First-principles data

tetragonal BrSbZn2 [P-4m2, No. 115] | r²SCAN | effective mass of electrons 0.17 m₀
tetragonal FePd5V2 [I4/mmm, No. 139] | PBEsol+SOC | net magnetic moment μ 0.47 μ_B/atom
rhombohedral Br2CY2 [R-3m, No. 166], sheared by +1.2% between the [11-20] and [0001] axes | LDA | strain-induced change in total energy 0.111 meV atom⁻¹ | shear component of the stress tensor 0.134 GPa
orthorhombic BaMg2O3 [Immm, No. 71] | PBEsol | calculated minimum direct energy gap 3.311 eV